First-principles data

Compound  Space group  Case  Functional  Defect formation enthalpy ΔH_f [eV]
SmGaN  P4/nmm, no. 129  neutral vacancy on the Ga sublattice (VGa), Ga-rich  r2SCAN meta-GGA  0.58